Computed values

dissociative ionization of gaseous YCl3(CO) into YCl2(CO) + Cl⁺ + 2 e⁻ by electron impact; CCSD(T)//ωB97X-D3(BJ) (remark: not checked against measurements); thermochemical onset at 0 K: 18.14 eV
CH3Cl* → CH3* + Cl* on the Si-terminated TaSi2(10-12) surface; harmonic transition-state theory on RPBE//rev-vdW-DF2 (remark: a structure isn't fully relaxed); log10 of the backward rate constant in site⁻¹ s⁻¹ at 300 °C and unit coverages: -6.4; common logarithm of the reaction probability per molecule striking the surface from the gas at 300 °C: -10.8
diamond cubic Si (Fd-3m), Se on Si's site, in its lowest form at each charge; HSE; ΔE_form at ε_vol = -1.5% (hydrostatic), q = +2, E_F at VBM: 52 meV; ΔE_form at ε_vol = +1.5% (hydrostatic), q = +2, E_F at VBM: -52 meV; strain-induced shift in formation energy under -2% in-plane biaxial strain on (001), q = +2, E_F = E_VBM: 267 meV; strain-induced shift in formation energy under +2% in-plane biaxial strain on (001), q = +2, E_F = E_VBM: 240 meV; formation energy relative to the unstrained crystal at -1% strain under [110] uniaxial stress, charge +2, Fermi energy at the valence band edge: 166 meV; formation energy relative to the unstrained crystal at +1% strain under [110] uniaxial stress, charge +2, Fermi energy at the valence band edge: 57 meV
trigonal Al3 Pt2 (P-3m1), point defect V_Al, Al site, Wyckoff position 2d; r²SCAN; relaxation volume V_rel calculated with a supercell of 180 lattice sites: -2.7 Å^3; minimum distance between the vacant lattice site and Pt: 2.63 angstrom
one Si-for-Al substitution 2.8 Å deep in RuAl(100) with Al termination; BEEF-vdW on rescaled rev-vdW-DF2 geometries (remark: the same calculation in rev-vdW-DF2 missed its lab check on pure metals); energy to replace one aluminum atom with silicon using the elemental solids as reservoirs: -0.13 eV; solute segregation energy (zero at the corresponding site 5.8 Å deep, negative where this site is more stable): 0.20 eV
stack of 3 WSe2 monolayers arranged AbA, BcB, CaC from bottom to top, stacking sequence read from the bottom up, capital letters denote anions; r2SCAN+rVV10 (remark: not checked against measurements); computed band gap E_g: 1.37 eV
N on O's site in amorphous In-Ga-Zn oxide (In:Ga:Zn = 3:1:1), at an O site originally bonded to Zn at 1.96 Å, Zn at 2.06 Å, In at 2.08 Å, Zn at 2.14 Å, Fermi level at the conduction band minimum, against ½N2 and ½O2; r²SCAN (remark: a learned potential made the glass; not checked against measurements, and a related check on crystals missed; one site in one model); defect formation energy, q = +1: 4.71 eV
monoclinic zirconium dioxide (P21/c), C_O-V_O associate, charge -2, on the O site with 4 Zr at 2.15 to 2.27 Å, atom: Zr with 5 O at 2.09 to 2.26 Å and 1 C at 2.14 Å, 2.1 Å from the defect; r2SCAN ΔSCF (remark: such values missed their lab check, which had only other elements); Zr 3d XPS chemical shift relative to the defect-free host: -2.12 eV; Zr 3d BE shift due to initial-state effects, relative to the perfect lattice: -1.38 eV; final-state relaxation contribution to the Zr 3d BE shift from the perfect-lattice value: -0.74 eV